DFT results

Within transition-state theory on rev-vdW-DF2//r2SCAN+rVV10, the reaction [C7H8N]* + MoCl5 → Cl* + [C7H8N]MoCl4 at a full inhibitor layer of p-toluidine (bound by toluidine → C7H8N* + ½ H2; 5.6 per nm²) on pristine TiN(100) (1.78 nm² surface unit cell, gas-phase pressure of 10 Pa) (remark: not checked against measurements; from a constrained structure, not a true saddle; the adsorbed precursor is ionized, so this holds only at about one per cell; the final products' energy is unknown; with estimated vibrations) is found to have a log10(r<sub>net</sub> / s⁻¹) per site at 250 °C, competing reactions neglected of -70.5, a log10(r<sub>net</sub> / s⁻¹) per site at 400 °C, competing reactions neglected of -55.3 and a log10(r<sub>net</sub> / s⁻¹) per site at 550 °C, competing reactions neglected of -45.6. Within transition-state theory on rev-vdW-DF2//r2SCAN+rVV10, the reaction MoO2Cl2 → MoO2Cl* + Cl* at a full inhibitor layer of aniline (bound by aniline → C6H6N* + ½ H2; 3.5 per nm²) on O-precovered W(110) (θ = 0.5 ML, threefold hollows, 2×1 structure) (1.70 nm² surface unit cell, gas-phase pressure of 10 Pa) (remark: not checked against measurements; from a constrained structure, not a true saddle; the product can fall back, so it assumes a further step that takes 1 s; the top may be a constrained point on the way into the layer; with estimated vibrations) is found to have a log10(r<sub>net</sub> / s⁻¹) per site at 250 °C, competing reactions neglected of -19.0, a log10(r<sub>net</sub> / s⁻¹) per site at 400 °C, competing reactions neglected of -17.9 and a log10(r<sub>net</sub> / s⁻¹) per site at 550 °C, competing reactions neglected of -17.2. The reaction O-H* + CoCp(CO)2 → O-Co(CO)2* + CpH (CoCp(CO)2 = dicarbonyl(cyclopentadienyl)cobalt) at a full inhibitor layer of acetic acid (bound by AcOH + OH* → C2H3O2* + H2O; 3.4 per nm²), less one molecule per cell, on amorphous SiO<sub>2</sub> surface with an OH density of 4.1 nm⁻² (1.45 nm² surface unit cell, gas-phase pressure of 10 Pa) was studied in transition-state theory on HSE06-D3(BJ)//r2SCAN+rVV10 (remark: not checked against measurements; one patch of a glass that a learned potential made; the slab has a lower form; with estimated vibrations), where its log10(r<sub>net</sub> / s⁻¹) per site at 150 °C, competing reactions neglected equals -20.0, its log10(r<sub>net</sub> / s⁻¹) per site at 250 °C, competing reactions neglected equals -16.2 and its log10(r<sub>net</sub> / s⁻¹) per site at 350 °C, competing reactions neglected equals -13.7. Within transition-state theory on rev-vdW-DF2//r2SCAN+rVV10, the reaction OH* + OctPO3H2 → C8H18O3P* + H2O (with further changes of bonds; OctPO3H2 = octylphosphonic acid) on amorphous HfO2 with 6.7 OH per nm² (2.39 nm² cell, gas at 10 Pa) (remark: this method missed its lab check on sticking probabilities; a lower path may exist; no saddle was found; one patch of a glass that a learned potential made; other bonds change too; with estimated vibrations) is found to have a log10(r<sub>net</sub> / s⁻¹) per site at 150 °C, competing reactions neglected of 4.3, a log10(r<sub>net</sub> / s⁻¹) per site at 250 °C, competing reactions neglected of 4.2, a log10(r<sub>net</sub> / s⁻¹) per site at 350 °C, competing reactions neglected of 4.2 and a log10(r<sub>net</sub> / s⁻¹) per site at 450 °C, competing reactions neglected of 4.1. The reaction [C4H7O2]* + Hf(NMe2)4 → NMe2* + [C4H7O2]Hf(NMe2)3* (Hf(NMe2)4 = tetrakis(dimethylamido)hafnium) at a full inhibitor layer of butanoic acid (bound by nPrCOOH → C4H7O2* + ½ H2; 6.1 per nm²), less one molecule per cell, on clean Cu(111) surface (1.48 nm² surface unit cell, gas-phase pressure of 10 Pa) was studied in transition-state theory on rev-vdW-DF2//r2SCAN+rVV10 (remark: not checked against measurements; a product has no bond to the surface, and might desorb; with estimated vibrations), where its log10(r<sub>net</sub> / s⁻¹) per site at 150 °C, competing reactions neglected equals -34.3, its log10(r<sub>net</sub> / s⁻¹) per site at 250 °C, competing reactions neglected equals -28.8 and its log10(r<sub>net</sub> / s⁻¹) per site at 350 °C, competing reactions neglected equals -25.0. Within transition-state theory on optB88-vdW//r2SCAN+rVV10, the reaction RuO4 → RuO3* + O* at a full inhibitor layer of diethyl sulfide (bound by Et2S → C2H5S* + C2H5*; 2.5 per nm²), less one molecule per cell, on clean Ru(0001) surface (1.57 nm² surface unit cell, gas-phase pressure of 10 Pa) (remark: not checked against measurements; a structure isn't fully relaxed; from a constrained structure, not a true saddle; the inhibitors move aside, over an unknown barrier; the product can fall back, so it assumes a further step that takes 1 s; with estimated vibrations) is found to have a log10(r<sub>net</sub> / s⁻¹) per site at 150 °C, competing reactions neglected of 2.2, a log10(r<sub>net</sub> / s⁻¹) per site at 250 °C, competing reactions neglected of 1.9 and a log10(r<sub>net</sub> / s⁻¹) per site at 350 °C, competing reactions neglected of 1.7.